Compound; Symmetry; Theory; Remark; Electron band mass [m_0]
Y2TeH4; R-3m; r2SCAN meta-GGA; doubtful; 1.14
NaTlIn2Cl4; P2/m; vdW-DF2; -; 0.57
Sn5SSe3Te; R3m; N12; doubtful: the gap is so narrow that the bands may be inverted; 0.15
GaScAl2N4; Cm; DFT (PBEsol); -; 0.51
SbAsO4; I41/a; rev-vdW-DF2; -; 0.60
Rb2InGaS4; P2/m; DFT (PBEsol); -; 0.25
KBiSe2; R3m; r2SCAN meta-GGA; -; 0.20
LiAgAl2TeSe3; Cm; DFT (PBEsol); -; 0.19
Mg2CdZnSe4; Amm2; HLE16; -; 0.24
Mg4Bi6O13; Amm2; MS-PBEl; -; 0.54
KBa2TlI6; R3; r²SCAN+D4; -; 1.26
CsRbNa2Cd2O4; Cm; r2SCAN meta-GGA; -; 0.32
Cd3ZnS3Te; R3m; vdW-DF; -; 0.10
Cs2Rb2Mg3CdP4; Fmm2; DFT (PBEsol); -; 0.24
LuGaO3; Imma; BLYP+D3; -; 0.39
LiZnP; P63mc; r2SCAN meta-GGA; -; 0.23
InGa3BP5; R3m; r2SCAN meta-GGA; -; 0.20
Hf3S4Se2; P31m; rVV10; -; 0.59
BaPdH2; R-3m; vdW-DF-cx; -; 0.32
CdHg2Zn2S5; R3m; r2SCAN meta-GGA; -; 0.11
Sr2TeBr2; R-3m; mBEEF; -; 0.64
HgAlTeI; P3m1; DFT (PBEsol); doubtful: it relaxed to a cell whose proportions differ from the given one's by over 8%; 0.28
Al2InGaNSb3; Amm2; r2SCAN meta-GGA; doubtful: the gap is so narrow that the bands may be inverted; 0.52
H4CrO2Br2; C2/m; HSE06 hybrid DFT; doubtful: it relaxed to a cell whose proportions differ from the given one's by over 8%; 1.08